When the reaction Hf-O + HF → Hf-F + H-O of one molecule with one Hf-O bond in Hf2Si2O5N2 glass (at one 2.04 Å bond picked for a low transition state, with the attacked Hf bonded to 2 N and 3 O, and the leaving O to 3 Hf at angles of 100° and 143° to the bond, with the molecule beside it, before it reacts) is calculated with r2SCAN+rVV10 (remark: a learned potential made the glass), the Bader charge on the attacked Hf atom is 2.56 e, the net atomic charge of the leaving O from Bader analysis is -1.28 e, the partial charge (Bader) on the molecule's F is -0.82 e and the Bader charge on the transferred H atom is 0.78 e.
When the reaction Hf-O + H2O → Hf-OH + H-O of one molecule with one Hf-O bond in amorphous HfO2 (at one 2.2 Å bond picked as typical, with the attacked Hf bonded to 6 O, and the leaving O to 4 Hf at angles of 99°, 102° and 105° to the bond, with the molecule beside it, before it reacts) is calculated with r2SCAN+rVV10 (remark: a learned potential made the glass; other bonds change too), the Bader charge on the attacked Hf atom is 2.63 e, the net atomic charge of the leaving O from Bader analysis is -1.35 e, the partial charge (Bader) on the molecule's O is -1.33 e and the Bader charge on the transferred H atom is 0.67 e.
When the reaction Hf-O + HCl → Hf-Cl + H-O of one molecule with one Hf-O bond in HfSiO4 glass (at one 2.24 Å bond picked as typical, with the attacked Hf bonded to 6 O, and the leaving O to 1 Si and 2 Hf at angles of 104° and 127° to the bond, before the molecule comes) is calculated with r2SCAN+rVV10 (remark: a learned potential made the glass), the Bader charge on the attacked Hf atom is 2.66 e and the net atomic charge of the leaving O from Bader analysis is -1.51 e.